| compound | space group | system | method | result |
|---|---|---|---|---|
| Si: silicon with 2 Pt and 2 H added, in charge state −2, structure c08f34 | - | - | PBEsol | net change in energy since the start 0.81 eV |
| Be₃Ga₇AlI₁₆ | No. 1 | - | r2SCAN+rVV10 | conduction-band density of states effective mass 0.81 m_e; electron effective mass in the lightest direction 0.45 m_e; effective electron mass mn* in the direction of largest mass 1.35 m_e; CB to CB+1 separation ΔE at the CBM k-point 0.05 eV; valence-band DOS effective mass 1.94 m_e; lowest hole effective mass in any crystal direction 0.84 m_e |
| Tl₂PtI₆ | No. 14 | - | HSE06 hybrid DFT | computed Eg 1.26 eV |
| Mn₃Fe₆Ga₃Ge₂ | No. 38 | - | r2SCAN meta-GGA | theoretical density 7.76 g cm⁻³; E_hull (compound itself excluded from the hull) 49 meV per atom; cohesive energy 3.96 eV per atom; electronic DOS g(EF) 0.47 per eV per atom |
| thorium nitride chloride | No. 129 | (0 0 1) facet | band alignment in G0W0 (on r2SCAN's bands) | IP (G0W0, most stable surface) 6.65 eV; G0W0 electron affinity 2.56 eV |
| LiPaO₃ | No. 221 | - | r2SCAN meta-GGA | bulk modulus 144 GPa |
| BaYInTe4 | Pnma | - | HSE06 hybrid DFT | computed Eg 1.16 eV |
| La2Os | I4/mmm | - | DFT (PBE) | theoretical density 10.35 g cm⁻³; cohesive energy 5.53 eV per atom; electronic DOS g(EF) 0.86 per eV per atom |
| ZrNCl | R-3m | - | HSE06+D3 | magnetic moment per atom 0.00 μ_B/atom |
| Na₂CdS₂ | No. 72 | - | r2SCAN meta-GGA | formation energy -1.07 eV per atom |
| Os₂GaB | No. 38 | - | r2SCAN meta-GGA | magnetic moment per atom 0.00 μ_B/atom |
| rhodium monoboride | No. 187 | (11-21) facet | r2SCAN+rVV10 | work function 4.78 eV |